Task: estimate the rVV10 result for NbOCl2Br (space group C2/m) (at 4 GPa).
Answer: lowest Γ-point phonon frequency excluding acoustic modes (imaginary reported as negative) -54.86 cm⁻¹

Q: What does DFT-r2SCAN give for Ba3La (space group #221) (remark: doubtful)?
A: The EPC constant λ is 1.463 and the electron MFP at 300 K is 1.115 nm.

Q: What does DFT-r2SCAN give for TiTaC2 (space group P4mm)?
A: The resistivity ρ at 300 K is 18.3 μΩ-cm.

Q: What does PET-OMat-S (machine-learned potential) give for K3CrMo2O6 (space group C2/m) (remark: not the ground state; doubtful: it relaxed to a cell whose proportions differ from the given one's by over 8%)?
A: The lowest Γ-point phonon frequency excluding acoustic modes (imaginary reported as negative) is 112.5 cm⁻¹.

Q: What does PBEsol+DMFT give for TaHfMoS6 (space group #156)?
A: The long-time d-shell moment in the paramagnet (maximum over sites) is 0.030 μ_B, the max. instantaneous d moment is 1.766 μ_B and the effective mass enhancement is 1.014.

Q: What does DFT-PBEsol give for Ga3Al2N4P (space group #160) (-0.5% equibiaxial strain in (10-10)) (remark: without LO-TO splitting)?
A: The ω_max(Γ) is 723 cm⁻¹.

Task: estimate the PET-OMAD-S (machine-learned potential) result for GaTaO4 (space group #216).
Answer: K_0 94 GPa

Q: What does optPBE-vdW give for infinite-layer SrCuO2 (space group #123)?
A: The mean atomic volume is 13.7 Å3/atom.

Task: estimate the r2SCAN+D3(BJ) result for VSeBr (space group #11) (at 6 GPa).
Answer: magnetization M 0.67 μB per atom

Q: What does DFT (LDA) give for OsTeSe (space group #31) (constrained to the FeTeSe lattice)?
A: The calculated bandgap energy is 0.58 eV.

Q: What does DFT-r2SCAN give for KSnSe2S (space group P-1)?
A: The E_form is -0.77 eV atom⁻¹.

Q: What does DFT (LDA) give for Ba2LuTaO6 (space group Fm-3m)?
A: The lowest Γ-point phonon frequency excluding acoustic modes (imaginary reported as negative) is -85.77 cm⁻¹.

Q: What does SevenNet-l3i5 (machine-learned potential) give for Sn3CdSSe3 (space group R3m)?
A: The E_form is -0.44 eV atom⁻¹.

Q: What does MS2 give for ScRh2CuB (space group #123) (remark: doubtful: it includes the strain energy of another functional's geometry)?
A: The E_form is -0.51 eV atom⁻¹.

Q: What does DFT-r2SCAN give for CsVBr6 (space group #12) (constrained to the CsVCl6 lattice)?
A: The calculated bandgap energy is 0.26 eV.

Q: What does DFT-r2SCAN give for MgCdZn3S5 (space group #160) (+2% equibiaxial strain in (0001))?
A: The static dielectric constant is 8.7.

Q: What does HSE03 give for InAl4Sb5 (space group #119)?
A: The calculated bandgap energy is 1.51 eV.

Q: What does DFT-HSE06 give for Sr2BiSb2 (space group #71) (remark: without LO-TO splitting)?
A: The ω_max(Γ) is 140 cm⁻¹.

Task: estimate the PET-OMat-S (machine-learned potential) result for Hf3NbPd2 (space group P4mm).
Answer: elastic stiffness coefficient c44 64.68 GPa, ν_H 0.368, longitudinal wave velocity of the polycrystalline aggregate 3.976 km/s, transverse acoustic velocity v_T in polycrystalline form 1.817 km/s and θ_D from the mean sound velocity 228.1 K

Q: What does DFT-PBEsol give for BaSrCaB2O6 (space group #8)?
A: The static dielectric constant is 13.1.

Task: estimate the DFT-r2SCAN result for MgTiCu4 (space group #65) (constrained to the MgTiAu4 lattice).
Answer: DOS within ~0.2 eV of E_F 0.527 states/eV per atom

Task: estimate the DFT (LDA) result for GaAl4As4Sb (space group #44).
Answer: orientationally averaged effective hole mass (harmonic average) 0.196 m_e

Task: estimate the RS-DDH result for F (space group R-3m).
Answer: calculated direct band gap 10.43 eV

Q: What does BEEF-vdW give for SrYAgSe3 (space group #63)?
A: The orientationally averaged effective hole mass (harmonic average) is 0.453 m_e.